Computed values

[NEVPT2] ordered Mg₀.₂Cd₀.₈O (space group C2/m, monoclinic): Ni(II) ³T2 crystal-field band energy = 0.96 eV, position of the ³A_2(³F) → ³T_1(³F) band of Ni²⁺ = 1.64 eV, Ni(II) ³T1(P) d–d band energy = 3.24 eV
[NEVPT2] MgSO4 (space group R-3c): Ni(II) ³T2 crystal-field band energy = 0.87 eV, position of the ³A_2(³F) → ³T_1(³F) band of Ni²⁺ = 1.49 eV, Ni(II) ³T1(P) d–d band energy = 3.15 eV
[NEVPT2] inverse spinel MgGa₂O₄ (space group Imma, orthorhombic): Ni(II) ³T2 crystal-field band energy = 1.24 eV, position of the ³A_2(³F) → ³T_1(³F) band of Ni²⁺ = 2.09 eV, Ni(II) ³T1(P) d–d band energy = 3.64 eV
[NEVPT2] MgMo₂O₇ (space group P2₁/c, monoclinic): Ni(II) ³T2 crystal-field band energy = 1 eV, position of the ³A_2(³F) → ³T_1(³F) band of Ni²⁺ = 1.71 eV, Ni(II) ³T1(P) d–d band energy = 3.33 eV